Sr3Ga2As4 (C2/c): theory against experiment

Density
- calculated, hybrid DFT (HSE06): 4.771 g/cm³
- calculated, DFT (r2SCAN): 4.78 g/cm³
- calculated, r2SCAN+rVV10: 4.86 g/cm³
- calculated, DFT (LDA): 5.1 g/cm³
- calculated, HSEsol: 4.92 g/cm³
- calculated, r2SCANh: 4.8 g/cm³
- measured: 4.847 g/cm³ (single crystal, 200 K, calculated from X-ray cell)